Calculated properties

Pd (palladium) [Fm$\bar{3}$m], under (111)[$\bar{1}$$\bar{1}$2] shear, all other stress components relaxed by RPBE (remark: past the first instability in r2SCAN) => true shear stress τ at γ = 31.5% 5.95 GPa
HfO$_2$ (hafnium oxide) [Pca2$_1$], polar orthorhombic, shortest axis b and longest a, shear system (001)[100], other five stress components relaxed by GGA-PBEsol => true shear stress τ at γ = 1.4% 1.34 GPa, true shear stress τ at γ = 3.5% 3.27 GPa, true shear stress τ at γ = 5.2% 4.75 GPa, true shear stress τ at γ = 6.1% 5.38 GPa, true shear stress τ at γ = 7% 5.92 GPa, true shear stress τ at γ = 7.9% 6.22 GPa
W (tungsten) [Pm$\bar{3}$n], A15-type structure, fully relaxed shear deformation in the (001)[110] system by GGA-PBEsol => true shear stress τ at γ = 1.4% 1.44 GPa, true shear stress τ at γ = 3.5% 3.62 GPa, true shear stress τ at γ = 7% 7.22 GPa, true shear stress τ at γ = 10.5% 10.7 GPa, true shear stress τ at γ = 14% 13.9 GPa, true shear stress τ at γ = 17.5% 16.8 GPa
MgAl$_2$O$_4$ (magnesium aluminate) [Fd$\bar{3}$m], spinel, (111)[1$\bar{1}$0] shear, all other stress components relaxed by RPBE => true shear stress τ at γ = 21% 10.5 GPa, true shear stress τ at γ = 24.5% 11.3 GPa
MoP [P-6m2], WC-type structure, in shear on (0001) along [1-100], other stresses relaxed by GGA-PBEsol => true shear stress τ at γ = 1.4% 2.57 GPa, true shear stress τ at γ = 3.5% 6.36 GPa, true shear stress τ at γ = 7% 12.3 GPa, true shear stress τ at γ = 10.5% 17.5 GPa, true shear stress τ at γ = 14% 21.2 GPa, true shear stress τ at γ = 17.5% 23.0 GPa
PtSi (platinum silicide) [Pnma], MnP-type cell with c > a > b, [001] shear loading on (010), otherwise stress-free by GGA-PBEsol (remark: in r2SCAN the structure is unstable, or nearly so, even before it's strained) => true shear stress τ at γ = 1.4% 1.31 GPa, true shear stress τ at γ = 3.5% 3.26 GPa, true shear stress τ at γ = 7% 6.24 GPa, true shear stress τ at γ = 10.5% 8.70 GPa, true shear stress τ at γ = 14% 10.3 GPa, true shear stress τ at γ = 16.2% 10.6 GPa
GaSb (gallium antimonide) [F$\bar{4}$3m], relaxed (111)[11$\bar{2}$] shear, constant hydrostatic P = 8 GPa, stress and strain measured from the pressurized state by r²SCAN => true shear stress τ at γ = 21% 3.23 GPa, true shear stress τ at γ = 24.5% 3.21 GPa, true shear stress τ at γ = 28% 3.07 GPa
BeSe [F-43m], in shear on (111) along [1-10], other stresses relaxed by r²SCAN => true shear stress τ at γ = 1.4% 0.66 GPa, true shear stress τ at γ = 3.5% 1.65 GPa, true shear stress τ at γ = 7% 3.23 GPa, true shear stress τ at γ = 10.5% 4.69 GPa, true shear stress τ at γ = 14% 6.01 GPa, true shear stress τ at γ = 17.5% 7.16 GPa